[hybrid DFT (HSE06)] rhombohedral lanthanum aluminate (R-3c, No. 167), substitutional scandium impurity at the aluminum site (Sc_{Al}), most stable geometry for each charge state (remark: rough, as the host's stress is far from linear; it may have changed its form; not checked against measurements): formation energy at -2% (001) biaxial strain relative to the unstrained crystal, q = 0 = 485 meV